Calculated properties

formula & case & theory & remark & result \\
\hline
interstitial H in amorphous In-Zn oxide (In:Zn = 1:3) & 153-atom sample no. 6 & DFT-r2SCAN & a learned potential made the glass; not checked against measurements; the RPA puts such levels lower in energy & conduction band minimum minus the (+1/-1) transition level from the lowest formation energy over sites in each charge state (only the hydride included for -1) -1.43 eV \\
self-trapped holes (a peroxide at charge +2) in amorphous In-Zn oxide (In:Zn = 1:5) & on atoms within a few Å of an O site at the top of the valence band, originally bonded to Zn at 1.88 Å, Zn at 2.01 Å, Zn at 2.06 Å, Zn at 2.09 Å & DD-PBE0 & a learned potential made the glass; not checked against measurements, and a related check on crystals missed; one site in one model & charge-state transition level (2+/0) under the CBM 1.46 eV; charge-state transition level (2+/0) referenced to the VBM 1.23 eV \\
N on O's site in amorphous In-Ga-Zn oxide (In:Ga:Zn = 2:2:1) & at an O site originally bonded to Ga at 1.83 Å, Ga at 1.99 Å, In at 2.14 Å & HISS & a learned potential made the glass; not checked against measurements, and a related check on crystals missed; one site in one model & charge-state transition level (+/−) under the CBM 1.42 eV; charge-state transition level (+/−) referenced to the VBM 1.92 eV \\
N on O's site in amorphous In-Ga oxide (In:Ga = 1:1) & mean over sites & DFT-HSE06 & a learned potential made the glass; not checked against measurements, and a related check on crystals missed; the RPA puts such levels lower in energy & charge-state transition level (+/−) under the CBM 0.73 eV \\